First-principles data

crystal & symmetry & system & functional & remark & result \\
\hline
methyl-functionalized amorphous SiO$_{2}$ (model of SiOCH) with 2.8 Si-CH$_{3}$/nm² and 1.4 OH/nm² & - & (ethylcyclopentadienyl)(pyrrolyl)ruthenium adsorbed on a full inhibitor layer of acetic acid (bound by AcOH + OH* → C2H3O2* + H2O; 0.7 per nm²), 1.45 nm² supercell, gas pressure 10 Pa & transition-state theory on rev-vdW-DF2//r2SCAN+rVV10 & not checked against measurements; one patch of a glass that a learned potential made; the slab may have a lower form; with estimated vibrations & log10(equilibrium coverage) of the molecularly adsorbed species at 250 °C, as a fraction of sites and with reactions neglected -9.2 \\
anatase TiO2 & I41/amd & Mg on Ti's site next to interstitial H, charge -1, atom: O with 1 H at 0.98 Å, 2 Ti at 2.07 to 2.08 Å and 1 Mg at 2.13 Å, 1.0 Å from the defect & HSE06 ΔSCF on r2SCAN geometries & such values missed their lab check & O 1s BE shift vs. pristine crystal 1.46 eV \\
adsorbed cyclo[CH(SiH$_{2}$)CHCHCHCH] on the Si-terminated NiSi$_{2}$(111) surface & - & - & optB88-vdW//rev-vdW-DF2 & the same calculation in rev-vdW-DF2 missed its lab check & energy of formation from SiH$_{4}$(g), CH$_{4}$(g) and H$_{2}$(g) 4.42 eV \\
outward diffusion of O at the Ir(111) surface & - & the most weakly bound atom of an adsorbed layer of 5.2 O atoms/nm² (3 per cell), with the others left on the surface, from its most stable site up to 2.15 Å deep to that on the surface & rev-vdW-DF2 + harmonic transition-state theory & not checked against measurements; rough, as the saddle is mainly a motion of other atoms & log₁₀(k/s⁻¹) at 200 °C 10.2; log₁₀(k/s⁻¹) at 300 °C 10.7; log₁₀(k/s⁻¹) at 400 °C 11.1 \\
palladium boride (Pd$_{2}$B) & Pnnm & r²SCAN geometry, c < a < b setting & r2SCAN with spin–orbit coupling + Boltzmann transport with a constant mean free path & the same calculation in r2SCAN missed its lab check; so anisotropic that a polycrystal's value can lie far from the mean & ordinary R$_{H}$ (B ∥ a, B → 0, 295 K) 2.25 ×10⁻¹⁰ m³/C; weak-field ordinary Hall coefficient at 295 K with the magnetic field along the b axis -0.489 ×10⁻¹⁰ m³/C; R$_{H}$ (ordinary, B → 0, B ∥ c, T = 295 K, negative if electron-like) 0.966 ×10⁻¹⁰ m³/C; direction-averaged ordinary low-field Hall coefficient R$_{H}$ at 295 K (negative for electrons) 0.908 ×10⁻¹⁰ m³/C \\
reaction RuCp2* → Ru(Cp)* + (Cp)* on Ru(0001) precovered with 1.9 (Cp) per nm² & - & surface cell area 1.59 nm² & optB88-vdW//rev-vdW-DF2 & the same calculation in rev-vdW-DF2 missed its lab check on clean surfaces' barriers; DFT didn't follow the whole path & reaction barrier measured from the adsorbed reactant 1.54 eV; E$_{a}$,app (from the gas-phase reactant) 0.73 eV \\
shorted MIM capacitor with a wurtzite AlN(0001) dielectric and Cr(110) electrodes & - & 8-cation-layer monodomain film, abrupt interfaces, body-centered cubic chromium strained to match & r2SCAN+rVV10 & this method missed its lab check; includes any change in the interface's bonding & electron barrier change ΔΦ$_{n}$ upon polarization switching (away from the electrode minus toward it) -0.83 eV; switching-induced shift of the electron injection barrier, extrapolated to a thick film (P away from minus toward the electrode) -0.80 eV; λ$_{eff}$ of the electrode/film interface -0.026 Å \\
a free-standing (001) film of 6 cation layers cut from polar orthorhombic (Pca21) Hf0.5Zr0.5O2 & - & polar axis c, Hf and Zr in alternate planes, 1×2 cell, with 2 × (OH⁻ added on the positive face and H⁺ added on the negative face), doped with 2 Gd for Hf and 1 O vacancy per 53 Å² cell, dopants in the middle layers & LDA on r2SCAN+rVV10 geometries & not checked against measurements; the doped film is only metastable & dissolution energy of bixbyite Gd$_{2}$O$_{3}$ with displaced host cations forming monoclinic HfO$_{2}$ 0.045 eV per Gd \\
L12 Al3Sc & Pm-3m & Hf on Al's site & r2SCAN meta-GGA & not checked against measurements & P$_{min}$, lowest principal value of the elastic dipole tensor P$_{ij}$ (P > 0 for expansion) 6.2 eV; middle principal value of the elastic dipole tensor P$_{ij}$ (positive = expands the crystal) 6.2 eV; largest eigenvalue of the defect force-dipole tensor (positive when the defect expands the lattice) 8.6 eV \\
In-Zn-O in the amorphous phase (In:Zn at. ratio 1:3) & - & O atom (bonded to 1 In and 3 Zn; 1.77 Å from the defect) at interstitial H (charge -1; as a hydroxyl; nearest metals Zn at 2.2 Å, Zn at 2.3 Å, In at 2.5 Å, In at 2.6 Å and In at 2.6 Å) & r2SCAN meta-GGA & not checked against measurements; a learned potential made the glass; it may ionize in a larger cell; metals trap two of the electrons, and in HSE06 such forms are almost never as stable as charge +1; includes a lasting rearrangement of the glass; without the cell's charged background, about 0.2 eV higher per unit of positive charge; with the core hole its sign may differ & initial-state O 1s binding energy relative to the average for oxygen in the defect-free film 0.41 eV; change in the atom's initial-state O 1s binding energy on introducing the defect 0.11 eV \\
IGZO (ZnInGaO$_{4}$) & R3m & Pt$_\text{Ga}$ & HSE06 hybrid DFT & a charge may not be stable & most positive stable charge state 2 e \\
tetragonal (P42/nmc) phase of HfO$_{2}$ doped with Gd on 6.25% of cation sites, with 1.56% of the O sites vacant for charge compensation & - & fully relaxed, single Hf$_{30}$Gd$_{2}$O$_{63}$ SQS & r2SCAN meta-GGA & the same calculation in r2SCAN+rVV10 missed its lab check; the tetragonal cell is distorted, and is tetragonal only on average; the cell is held, and may deform if free; functionals disagree widely & average clamped static dielectric constant 28.5; smallest principal component of the clamped static dielectric tensor 22.0; intermediate principal component of the static permittivity tensor (clamped) 30.0; maximum principal value of the clamped static dielectric tensor (constant strain) 33.6 \\
the gas-phase dissociative electron attachment e⁻ + Co(NMe2) → Co + NMe2⁻ & - & - & B2GP-PLYP-D3(BJ)//ωB97X-D3(BJ) & not checked against measurements; a ground state's spin is unsure & thermochemical threshold E$_{th}$(0 K) 1.37 eV \\
Al substituting for Ru at the Σ5 (310)[001] symmetric tilt grain boundary in CsCl-type RuAl & - & substituting for Ru 1.2 Å from the boundary plane, one antisite atom per 0.84 nm² & r2SCAN meta-GGA & not checked against measurements & solute segregation energy, referenced to a substitutional site in bulk RuAl (negative values favour segregation) 0.50 eV \\
[1$\bar{1}$0] Σ3 asymmetric tilt GB of face-centered cubic Al, boundary plane (110)/(114) & - & - & LAK + Landauer transport & the same calculation in r2SCAN missed its lab check & RA 0.255 fΩ m²; average electron reflection coefficient, incident from the (110) grain 23.9 %; average electron reflection coefficient, incident from the (114) grain 28.1 %; G/A (Landauer) 1.018 ×10¹⁵ S/m² \\
Ge(111)-H surface & - & reaction Si2H6(g) + H* → Si2H5* + H2(g) (exchange with a surface group; the molecule's Si atom gives one of its own H atoms to the leaving group, and takes the surface's) at a surface Ge atom, 1.25 nm² surface cell & HSE06-D3(BJ)//r2SCAN+rVV10 & not checked against measurements & E$_{a}$ from the adsorbed state 2.15 eV; transition-state energy relative to the separated reactants 1.80 eV; activation energy of the reverse reaction starting from the adsorbed products 2.47 eV; E$_{a}$,overall incl. desorption (largest energy increase from any state to a later one) 2.15 eV \\